Computed values

With r2SCAN+SOC, we obtain for the (110) surface plane of Ta3Si (I-4, No. 82) (14.4 Å thick) a work function Φ of 3.87 eV.
Calculations on the (101) surface plane of Sn2Ni4Sr (I4/mcm, No. 140) (8.2 Å thick) with DFT-HSE06 yield a work function Φ of 3.63 eV.
Calculations on the (101) surface of CoPt4Ni (P4/mmm) (10.5 Å film) with DFT-PBEsol yield a work function Φ of 5.15 eV.
With vdW-DF3-opt1, we obtain for the (100) surface of Pd2CuIn (I4/mmm) (4.1 Å film) (remark: doubtful) a work function Φ of 4.86 eV.